Calculated properties

We ran r²SCAN on monoclinic Ba-Rh-Zn compound Ba2RhZn2 (C2/m) and found that its reflectivity for light of wavelength 450 nm is 56 %, its reflectivity for light of wavelength 550 nm is 55 %, its reflectivity for light of wavelength 633 nm is 53 % and its reflectivity for light of wavelength 650 nm is 53 %.

We ran r²SCAN on tetragonal La-Ir-Ga compound LaIr3Ga4 (P4/mmm) and found that its reflectivity for light of wavelength 450 nm is 52 %, its reflectivity for light of wavelength 550 nm is 55 %, its reflectivity for light of wavelength 633 nm is 54 % and its reflectivity for light of wavelength 650 nm is 53 %.

When monoclinic Sr-Ir-Al compound Sr2Ir2Al3 (C2/m) is calculated with r²SCAN, the reflectivity for light of wavelength 450 nm is 41 %, the reflectivity for light of wavelength 550 nm is 49 %, the reflectivity for light of wavelength 633 nm is 48 % and the reflectivity for light of wavelength 650 nm is 50 %.

When CaRhPd2Ga4 (R-3m) is calculated with r²SCAN, the reflectivity for light of wavelength 450 nm is 40 %, the reflectivity for light of wavelength 550 nm is 55 %, the reflectivity for light of wavelength 633 nm is 56 % and the reflectivity for light of wavelength 650 nm is 56 %.